First-principles data

orthorhombic Pb$_2$PtO$_6$(111) [Pnnm, #58] by r²SCAN → surface energy 1.20 J m⁻²
orthorhombic Ca$_3$CdO$_4$(201) [Cmmm, #65] by r²SCAN → surface energy 0.77 J m⁻²
tetragonal ZrNi$_2$Al$_5$(101) [I4/mmm, #139], nonmagnetic calculation by r2SCAN+rVV10 → surface energy 2.02 J m⁻²
orthorhombic Pr$_3$Cu$_4$Si$_4$(110) [Immm, #71] by r²SCAN → surface energy 1.33 J m⁻²
chalcopyrite AGSe(102) [I-42d, #122] by r²SCAN → surface energy 0.38 J m⁻²
polar orthorhombic zirconium dioxide(111) by r2SCAN+rVV10 → surface energy 1.57 J m⁻² [measured: ZrO2 (amorphous): mean surface energy = 0.5 J/m² (surface in air, drop solution calorimetry)]
Hf3Al3N [Fd-3m], (111) surface by r²SCAN → surface energy 1.82 J m⁻²
KInSe2 [I-42d], (101) surface by r2SCAN+rVV10 → surface energy 0.43 J m⁻²
monoclinic NdBr$_2$Cl(101) [Pm, #6] by r2SCAN+rVV10 → surface energy 0.26 J m⁻²
tetragonal TiPt$_8$(110) [I4/mmm, #139] by r²SCAN → surface energy 1.90 J m⁻²
cubic cadmium telluride(331) by r²SCAN (remark: may be polar) → surface energy 0.38 J m⁻²
TlBH4 [F-43m], (100) surface by r²SCAN → surface energy 0.10 J m⁻²
Cu6ZnFe2Sn3S12 [I-4], (112) surface by r²SCAN (remark: may be polar) → surface energy 0.50 J m⁻²
tetragonal spinel zinc manganite(001) by r²SCAN → surface energy 0.85 J m⁻²
wurtz-stannite Cu$_2$CdSiS$_4$(010) by r²SCAN → surface energy 0.24 J m⁻²
trigonal ZrGe$_2$O$_6$(11-20) [P-31m, #162] by r2SCAN+rVV10 → surface energy 1.65 J m⁻²
orthorhombic YCoGa$_2$(100) [Cmmm, #65] by r2SCAN+rVV10 → surface energy 1.69 J m⁻²
pyrochlore Y$_2$Mn$_2$O$_7$(211) by r²SCAN → surface energy 1.88 J m⁻²
monoclinic Sr$_2$Y$_3$Te$_6$(131) [C2/m, #12] by r2SCAN+rVV10 → surface energy 0.47 J m⁻²
orthorhombic Y$_2$GaAs(111) [Cmcm, #63] by r²SCAN → surface energy 0.95 J m⁻²
Nd4Sb3 [I-43d], (332) surface by r2SCAN+rVV10 → surface energy 1.16 J m⁻²
orthorhombic K$_2$Zn$_5$As$_4$(100) [Cmcm, #63] by r2SCAN+rVV10 → surface energy 0.54 J m⁻²
t-hafnia(102) by r²SCAN → surface energy 1.48 J m⁻²
monoclinic Pd$_4$AuB(11-1) [C2/m, #12] by r²SCAN → surface energy 1.59 J m⁻²
tetragonal Pd$_2$NbAl(103) [P4/mmm, #123] by r²SCAN → surface energy 1.89 J m⁻²
ScOsB2 [Pnma], (101) surface by r²SCAN → surface energy 2.35 J m⁻²
aragonite-type strontium carbonate(210) by r²SCAN → surface energy 0.55 J m⁻²
Gd3InN [Pm-3m], (210) surface by r²SCAN → surface energy 1.33 J m⁻²
In3Te4 [R-3m], (0001) surface by r2SCAN+rVV10 → surface energy 0.15 J m⁻²
orthorhombic Hf$_2$NbSn(010) [Cmcm, #63] by r²SCAN → surface energy 1.68 J m⁻²
tetragonal BaSc$_2$O$_2$(103) [I4/mmm, #139] by r2SCAN+rVV10 → surface energy 0.78 J m⁻²
orthorhombic ordered In$_{0.25}$Ga$_{0.75}$N(110) [Pmn2$_1$, #31] by r²SCAN → surface energy 1.78 J m⁻²